Ni2ZrSrSb2 in R3m, #160 was studied in SevenNet-0 (machine-learned potential), where its compression modulus equals 64 GPa.
MgCa3Te4O16 in C2, #5 was studied in MACE-MPA-0 (machine-learned potential), where its compression modulus equals 101 GPa.
Sc2Bi2Sb2Te9 in Cm was studied in PET-MAD-S 1.6+D3(BJ) (machine-learned potential), where its compression modulus equals 27 GPa.
Pd5MnIn4 in P4/mmm, #123 (same cell size and shape as Mg4MnPd5) was studied in SevenNet-l3i5 (machine-learned potential), where its compression modulus equals 170 GPa.
Pd6AuPt in P4/mmm was studied in EAM (force field), where its compression modulus equals 189 GPa.
Within GFN1-xTB (tight binding), GaCu8 in I4/mmm, #139 is found to have a compression modulus of 61 GPa.
Within DFT-HSE06, cadmium gallium oxide in R3m, #160 is found to have a compression modulus of 176 GPa.
Within PET-OMat-S (machine-learned potential), CuAg2Ta in P4/mmm, #123 is found to have a compression modulus of 123 GPa.
Sn7Ir2Ca in I4/mmm, #139 was studied in DFT-PBEsol, where its compression modulus equals 83 GPa.
Within EAM (force field), Ni6PtFe5 in Cmmm, #65 is found to have a compression modulus of 158 GPa.
Within DFT-r2SCAN, Pd4Ag2ZnGa in P4/mmm (on the lattice of Pd4Ag2ZnHg) is found to have a compression modulus of 103 GPa.
FeIr3 in I4/mmm was studied in DFT-r2SCAN, where its compression modulus equals 312 GPa.
Within DFT-PBEsol, Ru2YBP in Cmcm, #63 is found to have a compression modulus of 200 GPa.
Within DFT-PBEsol, Cd4Au3 in I4/mmm, #139 is found to have a compression modulus of 97 GPa.
dicobalt arsenide in I4/mmm, #139 was studied in HSEsol, where its compression modulus equals 232 GPa.
Within SevenNet-0 (machine-learned potential), MoWSi4C6 in P3m1, #156 is found to have a compression modulus of 215 GPa.
niobium(IV) sulfide in Pa-3, #205 was studied in rVV10, where its compression modulus equals 116 GPa. Experimentally, NbS2 (phase not stated) has a bulk modulus of 57 GPa.
Cu3PdPt in Imm2, #44 was studied in MACE-MPA-0 (machine-learned potential), where its compression modulus equals 160 GPa.
ThNa2Sb2 in P-3m1, #164 was studied in HSEsol, where its compression modulus equals 57 GPa.
Within DFT-PBEsol, AuCs2P in Cmcm, #63 is found to have a compression modulus of 20 GPa.
C28H26Sn2 in P-1, #2 was studied in SevenNet-0+D3(BJ) (machine-learned potential), where its compression modulus equals 10 GPa.
NiAg8In5 in Amm2 was studied in MACE-MPA-0 (machine-learned potential), where its compression modulus equals 72 GPa.
Within DFT-r2SCAN, Al5RhZr in P4/mmm, #123 is found to have a compression modulus of 123 GPa.
Li3RbS2 in C2/m, #12 was studied in SevenNet-0+D3(BJ) (machine-learned potential), where its compression modulus equals 28 GPa.
BiNaKFr in P-3m1, #164 (same cell size and shape as FrKNaSb) was studied in DFT-HSE06, where its compression modulus equals 11 GPa.
TiZr2Hf2S10 in R3m, #160 was studied in MACE-MPA-0 (machine-learned potential), where its compression modulus equals 90 GPa.
ZrPdSi in P-62m was studied in PET-OMat-S (machine-learned potential), where its compression modulus equals 150 GPa.
Nb3HfN2 in P4mm, #99 was studied in DFT-r2SCAN, where its compression modulus equals 217 GPa.
Au7PtZr in Imm2, #44 was studied in SevenNet-0 (machine-learned potential), where its compression modulus equals 135 GPa.
Within SevenNet-0 (machine-learned potential), ScAg5 in C2/m is found to have a compression modulus of 82 GPa.
Y3Ni4Si4 in Immm was studied in DFT-PBEsol, where its compression modulus equals 135 GPa.
Cd4ZnS5 in I-4m2 was studied in PET-MAD-S 1.6 (machine-learned potential), where its compression modulus equals 63 GPa.